Computed values

Task: estimate the r2SCAN+rVV10 result for the band of the antisymmetric deformation of SiH3 bonded to Ge (mixed with the antisymmetric deformation of SiH3 bonded to Si; 2 modes per cell) at the reacting site after the step Si2H6(g) → SiH3* + SiH3* (at the two atoms of one dimer (bare Si and bare Ge)) on otherwise H-covered Si(001)-2×1 (2.4 nm² cell) (remark: the product may have lower forms).
Answer: intensity-weighted centroid of the harmonic frequencies 937 1/cm and vibrational wavenumber in the harmonic approximation with hydrogen exchanged for deuterium 672 1/cm

Task: estimate the PBEsol at r2SCAN's lattice result for hydrogen at an interstitial site in beta-silicon nitride (charge +1, C3 symmetry, local vibrational mode: the 3rd highest of 3, mostly of atoms other than the defect's H, 2-fold degenerate, in a phonon gap) (remark: its lab check passed, but had no case like this; may lie within the host's longitudinal optical band).
Answer: ν_harm 766 1/cm

Task: estimate the rev-vdW-DF2 result for the band of the torsion of OH bonded to Hf (mixed with the bend of OH bonded to two Hf; one mode per cell) at the reacting site after the step (O)2HfCl2* + H2O → (O)2HfCl(OH)* + HCl (earlier: HfCl4 binds at O-H and loses Cl as HCl, then the grafted group loses Cl as HCl to another O-H) on hydroxylated m-HfO₂(1̄11) surface (OH coverage: 2.3 nm⁻² terminal, 2.3 nm⁻² bridging) (1.3 nm² cell) (remark: such values missed their lab check in r2SCAN+rVV10; the product may have lower forms).
Answer: ν̃_harm 510 1/cm

Task: estimate the PBEsol at r2SCAN's lattice result for the complex formed by carbon replacing aluminum and an oxygen interstitial in alpha-alumina (R3̄c, No. 167) (charge +2, C1 symmetry, local vibrational mode: the highest of 5) (remark: its lab check passed, but had no case like this).
Answer: ν_harm 1142 1/cm

Task: estimate the r2SCAN+rVV10 result for a gain peak (mostly the C-H stretch of CH bonded to C and Si) in the infrared difference spectrum (after less before, reacting groups only, field normal to the surface, 20 cm-1 line width) of the step C2H2(g) → C2H2* (at the two atoms of one dimer (bare Si and bare Si)) on otherwise H-covered 3C-SiC(001)-2×1 (1.5 nm² cell) (remark: the product may have lower forms).
Answer: ν̃_harm 3092 1/cm

Q: What does HSE06 at r2SCAN's lattice give for the complex formed by carbon replacing silicon and fluorine replacing oxygen in α-quartz silica (charge 0, C1 symmetry, local vibrational mode: the 3rd highest of 4, in a phonon gap) (remark: its lab check passed, but had no case like this; may lie within the host's longitudinal optical band)?
A: The ν_harm is 922 1/cm.

Q: What does GGA-PBEsol give for the band of the bend of OH bonded to three Zn (the lower in wavenumber of 2 such; one mode per cell) at the reacting site before the step O-H* + SiMe3(NMe2) → O-SiMe3* + HNMe2 on OH-terminated wurtzite ZnO(0001) (5.6 bridging OH nm⁻²) (1.1 nm² cell) (remark: such values missed their lab check in r2SCAN+rVV10; the slab has an unscreened polarization field; less sure, as it couples to atoms that were held)?
A: The ν̃_harm is 432 1/cm.

Q: What does r2SCAN+rVV10 give for the band of the bend of SiH bonded to two Ge and Si (2 modes per cell) at the reacting site after the step SiH4(g) → SiH3* + H* (at the two atoms of one dimer (bare Si and bare Si)) on clean Si0.25Ge0.75(001)-2×1 (2.5 nm² cell) (remark: the product may have lower forms)?
A: The intensity-weighted centroid of the harmonic frequencies is 611 1/cm and the vibrational wavenumber in the harmonic approximation with hydrogen exchanged for deuterium is 462 1/cm.

Q: What does rev-vdW-DF2 give for the band of the Si-Cl stretch of Cl bonded to Si (mixed with the motion of the slab's own bonds; 4 modes per cell) on Si0.5Ge0.5(100)-(2×1), with one Cl on each dimer atom (1.2 nm² cell) (remark: one random arrangement of the alloy)?
A: The intensity-weighted centroid of the harmonic frequencies is 544 1/cm.